Computed values

HSE run on LuScV₃O₈ (space group Cm, #8) finished: max. atomic spin moment m_s = 1.806 μB